| crystal | symmetry | method | remark | E_form [eV per atom] |
|---|---|---|---|---|
| Mg5 Rh1 Zn1 | P4/mmm | PBEsol | - | -0.14 |
| F6 H1 Pd1 | C2/m | SG4 | doubtful: it includes the strain energy of another functional's geometry | -1.09 |
| B1 H5 Hg1 | C2/c | LDA | doubtful: it includes the strain energy of another functional's geometry | 0.11 |
| Mg2 Nb2 O7 | C2/m | r2SCAN | - | -2.99 |
| Be1 Mg1 O2 | I-42d | PBEsol | - | -2.69 |
| Li4PtO4 | I4/m | RPA@r2SCAN | - | -1.51 |
| Br6 Ta2 Zn1 | C2/m | rev-vdW-DF2 | - | -0.88 |
| TaIrSi | Pnma | r2SCAN | - | -0.88 |